Computed values

At the BEEF-vdW on rev-vdW-DF2 geometries level, an ordered monolayer of the amine C4H11N (R-NH2 → RNH2*, R = butyl) on clean anatase TiO₂(101) surface (remark: not checked against measurements; a small difference, which magnifies errors) shows a differential reaction energy per molecule from 2.58 to 3.45 molecules/nm² (negative = favorable) of -1.1 eV and a differential reaction energy per molecule from 3.45 to 5.17 molecules/nm² (negative = favorable) of -0.8 eV.
According to rev-vdW-DF2//r2SCAN+rVV10, an inhibitor layer of 1,3-diisopropylimidazol-2-ylidene (bound by IiPr → C9H15N2* + ½ H2) on clean ruthenium (0001) surface (1.57 nm² cell) (remark: r2SCAN+rVV10 missed its lab check on layers' densities and losses; its electronic state is in doubt) has a reaction energy per added molecule from 1.9 to 2.5 per nm² of 1.06 eV.
According to ωB97M-V//r2SCAN+rVV10, an inhibitor layer of butylphosphonic acid (bound by BuPO3H2 + OH* → PC4H10O3* + H2O) on amorphous WO₃ with an OH density of 4.1 nm⁻², as a model of native W oxide (1.46 nm² cell) (remark: r2SCAN+rVV10 missed its lab check on layers' densities and losses; one more molecule would fit; one patch of a glass that a learned potential made) has a reaction energy per added molecule from 0.7 to 1.4 per nm² of -1.11 eV and a reaction energy per added molecule from 1.4 to 2 per nm² of -0.70 eV.
According to ωB97M-V//r2SCAN+rVV10, an inhibitor layer of iodoethane (bound by EtI → C2H5* + I*) on amorphous HfO₂ surface with an OH density of 6.7 nm⁻² (1.19 nm² cell) (remark: r2SCAN+rVV10 missed its lab check on layers' densities and losses; one patch of a glass that a learned potential made) has a reaction energy per added molecule from 0 to 0.8 per nm² of -1.55 eV, a reaction energy per added molecule from 0.8 to 1.7 per nm² of -1.27 eV and a reaction energy per added molecule from 1.7 to 2.5 per nm² of -0.31 eV.
At the optB88-vdW on rev-vdW-DF2 geometries level, an ordered monolayer of the phosphonic acid C10H6F17O3P (R-PO(OH)2 → RPO3H* + ½ H2, R = 1H,1H,2H,2H-perfluorodecyl) on bare Cu(111) substrate (remark: not checked against measurements; a small difference, which magnifies errors) shows a differential reaction energy per molecule from 2.60 to 3.04 molecules/nm² (negative = favorable) of -4.9 eV and a differential reaction energy per molecule from 3.04 to 3.64 molecules/nm² (negative = favorable) of -3.6 eV.
According to optB88-vdW//r2SCAN+rVV10, an inhibitor layer of chlorotrimethylsilane (bound by SiMe3Cl → SiC3H9* + Cl*) on clean (100) surface of TiN (1.78 nm² cell) (remark: r2SCAN+rVV10 missed its lab check on layers' densities and losses; its electronic state is in doubt) has a reaction energy per added molecule from 0 to 0.6 per nm² of -0.90 eV, a reaction energy per added molecule from 0.6 to 1.1 per nm² of -0.88 eV, a reaction energy per added molecule from 1.1 to 1.7 per nm² of -0.74 eV, a reaction energy per added molecule from 1.7 to 2.2 per nm² of -0.50 eV and a reaction energy per added molecule from 2.2 to 2.8 per nm² of 1.71 eV.
At the rev-vdW-DF2//r2SCAN+rVV10 level, an inhibitor layer of ethanol (bound by EtOH → C2H5O* + H*, opening a bond of the surface) on amorphous Si3N4 with 4.3 NH2 and 4.3 NH per nm² (1.16 nm² cell) (remark: r2SCAN+rVV10 missed its lab check on layers' densities and losses; one patch of a glass that a learned potential made; sensitive to the site; the slab has a lower form; this layer may not form) shows a reaction energy per added molecule from 0 to 0.9 per nm² of -1.71 eV.
According to BEEF-vdW on rev-vdW-DF2 geometries, an ordered monolayer of the thiol C6HF5S (R-SH → RS* + H*, R = pentafluorophenyl, H* on a surface anion) on pristine α-Al₂O₃(0001) (remark: not checked against measurements; a small difference, which magnifies errors) has a differential reaction energy per molecule from 2.56 to 3.41 molecules/nm² (negative = favorable) of -1.3 eV.